LiSnN in P63mc; optB86b-vdW; formation energy from the elements -0.29 eV/atom
ferrous tantalate in No. 136; r2SCAN+U; maximum magnetic moment on an individual atom 3.49 Bohr magnetons; magnetization 0.00 T; FM stabilisation energy against the most favourable competing order -2 meV per magnetic atom [lab value: ordered moment 4.08 μB (for Fe)]
IrPt₂CoO₆ in No. 74; r2SCAN+U; bulk elastic modulus 220 GPa
Ni₃O₄ in No. 65; a study of an altermagnet's splitting in HSE06 (with r2SCAN's k-mesh correction); average altermagnetic spin splitting (HSE06) 0.089 eV
WCdPb₂O₆ in No. 8; hybrid DFT (HSE06); computed energy band gap 3.64 eV
antarcticite (CaCl₂·6H₂O); r2SCAN+D3; net magnetization 0.00 Bohr magnetons per atom
CsYTe4 in P4/nbm; r2SCAN+rVV10; computed energy band gap 0.36 eV
FePb₃As₈O₂₄ in No. 12; r2SCAN+U+rVV10; mass per unit volume 6.36 g/cm^3
1T-hafnium(IV) selenide in No. 164; r2SCAN+rVV10; mass per unit volume 7.38 g/cm^3; energy relative to competing phases -212 meV/atom; E_coh per atom 5.58 eV/atom [lab value: density 7.46 g/cm³]
SrAu2Ga2 in I4/mmm; DFT (r2SCAN); formation energy from the elements -0.61 eV/atom
Mo₂FeCaO₈ in No. 71; r2SCAN+U; mass per unit volume 2.84 g/cm^3; energy relative to competing phases 243 meV/atom
Eu2PCl in R-3m; r2SCAN+rVV10; net magnetization 3.50 Bohr magnetons per atom
MnCrF7 in Imma; r2SCAN+U; mass per unit volume 3.43 g/cm^3; energy relative to competing phases 11 meV/atom
Mn₂NiP₃O₉F₃ in No. 36; r2SCAN+rVV10; formation energy from the elements -2.37 eV/atom
layered LiVO2 in R-3m; DFT (PBE); maximum magnetic moment on an individual atom 1.23 Bohr magnetons; magnetization 0.00 T; abs(P(EF)) 0.0 %; FM stabilisation energy against the most favourable competing order -120 meV per magnetic atom
Pa in I4/mmm; DFT (r2SCAN); bulk elastic modulus 100 GPa [lab value: bulk modulus 118 GPa (Pa-I, body-centered tetragonal, 298 K, isothermal, Birch-Murnaghan fit, high-pressure X-ray diffraction)]
Ni₃CuO₄ in No. 65; DFT (r2SCAN); mass per unit volume 6.88 g/cm^3; E_coh per atom 4.68 eV/atom
AlGaBeTe₄ in No. 82; r2SCAN+rVV10; mass per unit volume 5.13 g/cm^3; E_coh per atom 3.42 eV/atom
Heusler Ni₂LiGe; DFT (r2SCAN); mass per unit volume 7.38 g/cm^3; E_coh per atom 4.01 eV/atom; N(EF) 0.59 per eV per atom
SnRuEr in No. 62; DFT (PBE); mass per unit volume 10.03 g/cm^3; N(EF) 0.76 per eV per atom
RbMnCrCl6 in R3; DFT (PBE); formation energy from the elements -1.26 eV/atom
Sr₂SiS₄ in No. 11; r2SCAN+rVV10; mass per unit volume 3.26 g/cm^3; E_coh per atom 4.84 eV/atom [lab value: density 3.23 g/cm³ (monoclinic, X-ray density)]
BaLi₄Na in No. 216; DFT (r2SCAN); mass per unit volume 1.65 g/cm^3; energy relative to competing phases 27 meV/atom; E_coh per atom 1.55 eV/atom; N(EF) 0.81 per eV per atom
FeNi₂O₆ in No. 162; r2SCAN+U; V/N 10.4 Å³ per atom